Computed values

Calculations on MgZn4SSe4 [I-4m2] with r2SCAN yield an electron effective mass of 0.16 m₀.
With LDA, we obtain for Bi₃SbO₂S₄ [Cm, #8] (at p = 4.5 GPa) an electron effective mass of 0.25 m₀.